Computed values

* Ti2Nb8Mo (C2/m): DFT-r2SCAN net magnetic moment μ 0.00 μB per atom
* SbTeSe3 (P-1): vdW-DF-cx net magnetic moment μ 0.00 μB per atom
* Li2CaBr4 (C2/m): DFT-r2SCAN net magnetic moment μ 0.00 μB per atom
* PbO (Cmcm): r2SCAN+rVV10 net magnetic moment μ 0.00 μB per atom
* Sr3AsP (P21/c): DFT-r2SCAN net magnetic moment μ 0.00 μB per atom
* GaVO4 (Cmcm): DFT-HSE06 net magnetic moment μ 0.00 μB per atom
* ThHg2 (P63/mmc): optB86b-vdW net magnetic moment μ 0.00 μB per atom
* Bi3ScSe6 (P21/m): r2SCAN+rVV10 net magnetic moment μ 0.00 μB per atom
* SbF3 (Ama2): optB86b-vdW net magnetic moment μ 0.00 μB per atom
* CsHgTl4 (Pmma): DFT-r2SCAN net magnetic moment μ 0.00 μB per atom
* PbLa2Se4 (I-42d): r2SCAN+rVV10 net magnetic moment μ 0.00 μB per atom
* monazite-type LaAsO4 (P21/c): DFT-r2SCAN net magnetic moment μ 0.00 μB per atom
* MgBe2As2 (P-3m1): r2SCANh net magnetic moment μ 0.00 μB per atom
* BaCu3Sn4O12 (Im-3): r2SCAN+U net magnetic moment μ 0.15 μB per atom
* alpha-K2CO3: DFT-r2SCAN net magnetic moment μ 0.00 μB per atom
* CsNa2AsO4 (I-42m): DFT-r2SCAN net magnetic moment μ 0.00 μB per atom